Simulation summary

r2SCAN on HSE06 geometries predicts that Al_Ge in alpha-quartz GeO2 [P3121] (charge 0, spin 1/2, about C1 symmetry, nucleus: Ge with 4 O at 1.73 to 1.75 Å, 3.71 Å from the atom with the most spin) (remark: HSE06, which gave the structure, may spread the hole too far) has a quadrupole coupling eQVzz/h of ⁷³Ge of -12.8 MHz and a net spin on the atom (in its Voronoi cell) of 0.000 electrons.